Pd₃MoSe₅ (R3) was studied in PBEsol, where its lowest zone-center optical phonon frequency (negative if imaginary) equals 56.25 cm-1. Ta₂Ir (I4/mcm) was studied in MS-PBEl (remark: doubtful: it includes the strain energy of another functional's geometry), where its formation energy from the elements equals -0.4 eV/atom. CaScTaAu₂ (I4̄m2) (in the CaScTaIr₂ lattice) was studied in r²SCAN, where its theoretical energy gap equals 0.0 eV. YBiO₂I₂ (P4mm) (biaxial ε_∥ = +3%, (001) plane) was studied in MACE-MPA-0+D3(BJ) (machine-learned potential), where its lowest zone-center optical phonon frequency (negative if imaginary) equals 26.94 cm-1. Ta2W4Mo (R-3m) was studied in r²SCAN, where its electronic density of states near the Fermi level (within about 0.2 eV) equals 0.369 states/eV per atom. InGa₂AlO₆ (R3̄) (biaxial ε_∥ = +0.75%, (0001) plane) was studied in r2SCAN+D3(BJ)-ATM, where its volume per atom equals 11 Å^3/atom. CsAgTe (P4/nmm) was studied in PET-OMAD-S (machine-learned potential), where its volume per atom equals 34 Å^3/atom. NaLuSe2 (R-3m) was studied in PBEsol, where its volume per atom equals 24 Å^3/atom. Li₂ZnSnS₃Se (P1) was studied in PBEsol, where its static k value equals 8. NbAg4 (I4/m) was studied in r²SCAN, where its formation energy from the elements equals 0.3 eV/atom. CsBiSeTe (R3m) was studied in LDA, where its volume per atom equals 35 Å^3/atom. Within LDA, Pb₂MnO₃ (Immm) (remark: not the ground state; doubtful: it includes the strain energy of another functional's geometry) is found to have a formation energy from the elements of -1.3 eV/atom.